At the TASK level, fluorite CaF$_{2}$ (uniaxial strain ε = +1% along [111]) shows a hole effective mass (harmonic mean over directions) of 2.143 mₑ.
According to SOGGA11, SnAl$_{2}$ZnN$_{4}$ (Pm) has a hole effective mass (harmonic mean over directions) of 0.594 mₑ, a G$_{VRH}$ of 82.05 GPa, a Hill-averaged Young's modulus of 212.4 GPa, a ν$_{H}$ of 0.294 and a v$_{L}$ (polycrystal) of 7.395 km s⁻¹.
At the DFT-PBEsol level, GdSb2O4Cl (P4/mmm) shows a hole effective mass (harmonic mean over directions) of 0.756 mₑ.
At the SG4 level, CdLi$_{2}$SiSe$_{2}$Te$_{2}$ (Fmm2) (remark: doubtful) shows a hole effective mass (harmonic mean over directions) of 0.657 mₑ.
According to DFT-PBEsol, SrHgGeSe4 (Ama2) has a hole effective mass (harmonic mean over directions) of 0.566 mₑ.
At the DFT-r2SCAN level, GaAu$_{2}$AsSe$_{4}$ (I-4) (remark: doubtful: two programs disagree under PBEsol) shows a hole effective mass (harmonic mean over directions) of 1.087 mₑ.
According to rev-vdW-DF2, ordered SnSe$_{0.5}$Te$_{0.5}$ (Cm) (in the unit cell of Pb$_{2}$SeTe) has a hole effective mass (harmonic mean over directions) of 0.220 mₑ and an optical transition energy (median) of 2.081 eV.
According to mBJ, Ti$_{2}$LuYO$_{7}$ (C2) (remark: doubtful) has a hole effective mass (harmonic mean over directions) of 2.622 mₑ.
According to DFT-PBEsol, Al$_{2}$B$_{2}$P$_{3}$Sb (R3m) has a hole effective mass (harmonic mean over directions) of 0.304 mₑ.
According to DFT (LDA), TaRbCl$_{6}$ (R-3m) (remark: doubtful: the result may owe much to the strain of another method's geometry) has a hole effective mass (harmonic mean over directions) of 2.114 mₑ.
At the WC level, MgCd4Se5 (I-4) shows a hole effective mass (harmonic mean over directions) of 0.218 mₑ.
According to DFT-r2SCAN, MgCaPH (R-3m) (biaxial ε$_{∥}$ = +1%, (0001) plane) has a hole effective mass (harmonic mean over directions) of 0.437 mₑ, an E$_{strained}$ − E$_{unstrained}$ of 1.429 meV/atom and a direction-averaged in-plane stress σ$_{ip}$ (positive for tension) of 1.310 GPa.